Task: estimate the r2SCAN result for orthorhombic hafnium titanium antimonide HfTi<sub>2</sub>Sb in Cmcm.
Answer: density ρ 8.38 g/cm3, E<sub>compound</sub> − E<sub>competing</sub> phases -22 meV/atom, atomisation energy per atom 5.04 eV/atom and density of states at the Fermi energy 0.42 per eV per atom

Q: What does HSE06 give for GaAlN2 in P3m1?
A: The theoretical E<sub>g</sub> (direct) is 4.05 eV.